Computed values

We ran r2SCAN+rVV10 on an m-Hf0.5Zr0.5O2 (111) slab in vacuum (P21/c, 3 cation layers) (alternating Hf and Zr planes, 4 O per surface per 49 Å² cell replaced by 2 F each) (remark: not checked against measurements) and found that its diagonal component of the surface stress tensor along the 7.29 Å cell edge (tension positive) is -0.01 N/m, its surface stress in the in-plane direction orthogonal to the 7.29 Å edge of the surface cell (positive values tensile) is 1.43 N/m and its magnitude of the shear component of the surface stress along the 7.29 Å axis is 0.87 N/m.